Within r2SCAN, CuMgPd [Cm] is found to have an unscreened free-carrier plasma energy ħω_p of 6.43 eV, a smallest principal value of unscreened ħω_p of 4.95 eV, a lowest plasmon energy of 9.13 eV, a −ε′/ε″ (633 nm) of 0.73, a solar absorptance α<sub>s</sub> (opaque) of 30 % and a light transmittance τ<sub>v</sub> of a 10 nm layer of 33 %. AuRhTi<sub>2</sub> [P4/mmm] was studied in r2SCAN, where its volume-normalised absorption cross-section of a small spherical particle in water over 400–700 nm equals 16 μm²/μm³ and its volume-normalised absorption cross-section of a small spherical particle in water over 700–1350 nm equals 4.7 μm²/μm³. Al<sub>4</sub>Gd<sub>4</sub>O<sub>11</sub> [P1] was studied in r2SCAN, where its hole eff. mass (11° from [110]) equals 0.59 m₀ and its hole eff. mass (11° from [1−10]) equals 0.79 m₀. Within r2SCAN, Au<sub>2</sub>Ca<sub>5</sub>Ge [I4/mcm] is found to have a Bader volume averaged over Ca sites of 16.6 Å³, a Bader volume averaged over Au sites of 41.6 Å³ and a Bader volume averaged over Ge sites of 55.7 Å³. Within r2SCAN+rVV10, C12H20Cl2PdS2 [P-1] is found to have an enthalpy of formation of -0.19 eV per atom. Within r2SCAN+U, Mg<sub>2</sub>O<sub>6</sub>VW [P2<sub>1</sub>/c] is found to have an E<sub>hull</sub> of 94 meV/atom and a ρ<sub>calc</sub> of 6.15 g/cm3. AcMo<sub>2</sub>O<sub>8</sub>Rb [P4/nnc] was studied in r2SCAN, where its Bader volume averaged over Rb sites equals 27.1 Å³, its Bader volume averaged over Ac sites equals 21.3 Å³, its Bader volume averaged over Mo sites equals 10.9 Å³ and its Bader volume averaged over O sites equals 17.0 Å³. Within r2SCAN+rVV10, BaS<sub>2</sub>SeZr [P4/mmm] is found to have an average electron effective mass of 0.26 m₀. Ca4MgAu5 [P4/mmm] was studied in r2SCAN, where its enthalpy of formation equals -0.77 eV per atom. RbLiCrCl6 [C2] was studied in r2SCAN+U+rVV10, where its magnetic moment equals 0.22 μB per atom. CuNi<sub>2</sub>Sc<sub>3</sub> [P4/mmm] was studied in r2SCAN, where its ε<sub>1</sub> at 633 nm equals -0.96 and its absorptive part ε<sub>2</sub> of the complex permittivity for 633 nm light equals 5.9. Within r2SCAN+U, LiO<sub>13</sub>V<sub>6</sub> [C2/m] is found to have a magnetisation μ<sub>0M</sub> of 0.26 T and a spin polarization at E<sub>F</sub> of 100 %. C<sub>9</sub>H<sub>11</sub>ClCu<sub>2</sub>O<sub>10</sub> [Cmcm] was studied in r2SCAN+rVV10, where its minimum hydrogen–oxygen bond distance d<sub>min</sub> equals 0.98 Å, its minimum hydrogen–carbon bond distance d<sub>min</sub> equals 1.08 Å, its minimum carbon–oxygen bond distance d<sub>min</sub> equals 1.23 Å, its distance between nearest carbon atoms equals 1.39 Å, its minimum copper–oxygen bond distance d<sub>min</sub> equals 1.90 Å and its minimum hydrogen–chlorine bond distance d<sub>min</sub> equals 2.17 Å. Within r2SCAN+rVV10, BaCaInN [Cmcm] (remark: metallic, and in good metals electrons carry most of the heat) is found to have a B/G of 1.73, a longitudinal wave velocity of 3.76 km/s, a speed of sound (transverse waves) of 2.15 km/s, a v<sub>m</sub> of 2.39 km/s, a Debye temperature (Θ<sub>D</sub>) of 238 K and a minimum phonon thermal conductivity of 0.50 W m-1 K-1. Within r2SCAN, Ag<sub>2</sub>Au<sub>8</sub>Nb [C2/m] is found to have an enthalpy of formation of -0.06 eV per atom. Within r2SCAN+rVV10, C<sub>16</sub>H<sub>12</sub>FNO<sub>3</sub> [P-1] is found to have an effective mass of holes at 6° to the b-axis of 7.3 m₀ and an effective hole mass along a direction tilted 9° from the c axis of 33 m₀. Within HSE06, Ba<sub>2</sub>CrO<sub>4</sub> [P2<sub>1</sub>/m] is found to have a calculated band-gap energy of 3.46 eV. Within r2SCAN+rVV10, Yb(IO<sub>3</sub>)<sub>3</sub>·2H<sub>2</sub>O [P-1] is found to have an elastic stiffness C24 of 3.7 GPa, an elastic stiffness C25 of 1.7 GPa, an elastic stiffness C26 of 4.2 GPa, an elastic stiffness C34 of -8.9 GPa, an elastic stiffness C35 of 5.3 GPa and an elastic stiffness C36 of -3.7 GPa. BiHgSb [I4mm] was studied in r2SCAN+rVV10, where its volume-normalised absorption cross-section of a small spherical particle in water over 400–700 nm equals 16 μm²/μm³ and its volume-normalised absorption cross-section of a small spherical particle in water over 700–1350 nm equals 1.5 μm²/μm³. Within r2SCAN, CoFePtTa [Pmmm] is found to have an enthalpy of formation of -0.30 eV per atom. O<sub>9</sub>Se<sub>3</sub>Zr [Cc] was studied in r2SCAN, where its calculated band-gap energy equals 3.82 eV. Within r2SCAN+U, BFeHO<sub>9</sub>P<sub>2</sub>Rb [P2<sub>1</sub>/c] is found to have an elastic stiffness C46 of 21.5 GPa. Within r2SCAN, Ca<sub>3</sub>P<sub>4</sub>Pt<sub>2</sub>Zn<sub>2</sub> [P-3m1] is found to have a calculated band-gap energy of 0.00 eV. Pd14FeNb [P4/mmm] was studied in r2SCAN, where its DOS(E<sub>F</sub>) equals 0.86 per eV per atom.